formula & space group & system & method & remark & result \\
\hline
ZnInGaO4 & R3m & Er on Zn's site, ordered model, charge +1, no free-carrier scattering, 1e20 defects/cm³ & r2SCAN + T-matrix and Boltzmann transport & this method missed its lab check on dopants that give free carriers; the defect's scattering is probably a little low; the real, disordered material conducts heat much less well & mean phonon-defect scattering rate (0.5 THz) 0.055 ns⁻¹; mean phonon-defect scattering rate (1 THz) 1.2 ns⁻¹; mean phonon-defect scattering rate (1.5 THz) 17 ns⁻¹; mean phonon-defect scattering rate (2 THz) 79 ns⁻¹ \\
bare (001) surface of monoclinic HfO2 & - & O atom (bonded to H and C, and to Hf of the surface; donating an H bond to O) of intact adsorbed hexafluoroacetylacetone (enol), coverage 0.95 per nm² & r2SCAN ΔSCF on r2SCAN+rVV10 geometries & not checked against measurements; the surface is metastable, as it has a lower form; at best metastable, as a reacted form is lower; a bond of the surface opens & core-level O 1s binding-energy shift (relative to O bonded to H and C in gaseous Hhfac) -1.97 eV; initial-state part of the O 1s shift (relative to O bonded to H and C in gaseous Hhfac) -0.25 eV; final-state (screening) part of the O 1s shift (relative to O bonded to H and C in gaseous Hhfac) -1.72 eV \\
β-Si3N4(0001) with 6.0 Cl per nm² and 6.0 NH per nm² & - & recoil ejection of SiCl from the surface, kick along the outward normal to the group SiCl as a whole, which has 3 Si-N bonds to the surface and whose Si lies 1.80 Å below the highest atom, 1.50 nm² cell at 0 K, one trajectory after a recoil of 33.22 eV, the departing fragment being the kicked atoms with any ligands that hung on them, less any that have broken away & r2SCAN molecular dynamics & - & magnetic moment within the departing fragment's atomic spheres (at 43.42 fs) 0.02 μB; magnetic moment within the departing fragment's atomic spheres (at 50.99 fs) 0.06 μB; magnetic moment within the departing fragment's atomic spheres (at 58.83 fs) 0.06 μB; magnetic moment within the departing fragment's atomic spheres (at 101.38 fs) 0.51 μB; magnetic moment within the departing fragment's atomic spheres (at 119.38 fs) 0.55 μB \\
the reaction Ru(C6H6)(chd)* → Ru(cyclo[CCHCHCHCHCH])(chd)* + H* on Ru(10-15) precovered with 11.8 H per nm² & - & 1.69 nm² cell, chd: 1,3-cyclohexadiene & r2SCAN+rVV10//rev-vdW-DF2 & the same calculation in rev-vdW-DF2 missed its lab check on clean surfaces' barriers & energy of the transition state relative to the gas-phase reactant -2.33 eV; energy of the transition state less that on the clean surface, both relative to the gas 2.11 eV \\
wurtzite AlN & - & Zr-N pair (Zr_Al–N_i), charge +1, spin 1/2, about C1 symmetry, nucleus: Zr with 6 N at 2.03 to 2.66 Å, part of the defect, 2.06 Å from the atom with the most spin & HSE06 & - & net f spin on the atom (in its PAW sphere) 0.001 electrons \\
Si2N2O & - & Si recoil, sinoite structure, axes c < b < a, bonded to 3 N and 1 O, 200-atom cell at 0 K, kicked along [-0.25 0.69 1], 46° from pointing at a bonded neighbour, on a line that passes 0.5 Å from the O atom 3.3 Å ahead, one trajectory after a recoil of 46.9 eV & r2SCAN molecular dynamics & - & number of vacant N sites left 0.00; number of vacant O sites left 1; number of vacant Si sites left 0.00; number of atoms left out of place (interstitial, shifted or on another element's site) 1; number of atoms that took a like atom's site 0.00; final distance of the struck atom from its site 0.0 Å \\
(001)-oriented anatase TiO2 after surface hydroxylation (4.7 × 10¹⁴ terminal OH groups/cm²) & - & surface Ti atom (bonded to 6 O; 1.4 Å below the adsorbate-free surface's top heavy atom) beside intact adsorbed HfCl4, coverage 0.78 per nm² & PBEsol ΔSCF on r2SCAN+rVV10 geometries & its lab check passed, but had no case like this; the real surface's full reconstruction is left out; its calibration, in a metal, may not carry over; less sure for a transition metal in a compound & core-level Ti 2p3/2 binding energy (from the vacuum level of the adsorbate-free surface, calibrated to one measured line) 462.66 eV \\
Si(100)-(2×1), with one OH and one H on each dimer, and every OH on the same side of the row & - & C atom (in a molecule with no bond to the surface; bonded to N and 2 C; C-N 1.37 Å, C-C 1.40 to 1.41 Å) of intact adsorbed benzotriazole, coverage 0.85 per nm² & HSE06 ΔSCF on r2SCAN+rVV10 geometries & its lab check passed, but had no case like this; the surface is metastable, as it has a lower form & core-level C 1s binding energy (from the vacuum level of the adsorbate-free surface, calibrated to one measured line) 290.81 eV \\
sphalerite (ZnS) & - & Pb replacing Zn (Pb_Zn) & DD-RSH-CAM & a further charge may be stable & highest stable charge 2 e; lowest stable charge 0.00 e \\
(101) surface of α-cristobalite SiO2 with 4.9 Q³ silanols/nm² & - & band of the bend of OH bonded to Si (mixed with the Si-O stretch of OH bonded to Si; one mode per cell) at the reacting site after the step O-HfCl3* + H2S → O-HfCl2(SH)* + HCl (earlier: HfCl4 binds at O-H and loses Cl as HCl), 1.6 nm² cell & r2SCAN+rVV10 & not checked against measurements; the product may have lower forms & infrared intensity (per cell, field normal to the surface) 9.3 km/mol \\
amorphous GaZnO_x (Ga/Zn = 2/1) & - & O atom (bonded to 2 Ga and 2 Zn; 3.98 Å from the defect) at an O vacancy with two H 3.4 and 5.8 Å away (charge +2; as one H on metal and a hydroxyl; the missing O was bonded to 2 Ga and 1 Zn; the metals nearest to the vacant site are Ga at 1.7 Å, Ga at 2.0 Å, Zn at 2.2 Å, Ga at 3.3 Å and Zn at 3.4 Å) & LAK on r2SCAN geometries & such values missed their lab check; a learned potential made the glass; includes a lasting rearrangement of the glass & quadrupole coupling C_Q of ¹⁷O -2.72 MHz \\
H3PO4-promoted hydrolytic scission of the Si–O bond of SiF2-O in the cyclic cluster SiF2O(SiH2O) modelling strained SiO2, in water & - & 3 further explicit waters, etchant at 1 mol/L, associative path & r2SCAN-D4/SMD//B3LYP-D4 & this method missed its lab check; the change with temperature is unreliable; rough, as its top isn't a saddle & log10 of the Eyring rate per bond in s⁻¹ (80 °C, 1 mol/L of etchant) 7.7; log10 of the Eyring rate per bond in s⁻¹ (160 °C, 1 mol/L of etchant) 7.1 \\